amorphous HfSiO4, reaction Hf-O + CH3OH → Hf-OCH3 + H-O of one molecule with one Hf-O bond, at one 1.87 Å bond picked for a low product, with the attacked Hf bonded to 6 O, and the leaving O to 2 Hf at an angle of 149° to the bond, in the product by r2SCAN+rVV10 (remark: a learned potential made the glass; other bonds change too; the attacked bond doesn't fully break) → distance from the attacked Hf to the leaving O 2.10 Å, distance from the attacked Hf to the molecule's O 1.99 Å, distance from the molecule's O to the transferred H 3.54 Å, distance from the leaving O to the transferred H 0.97 Å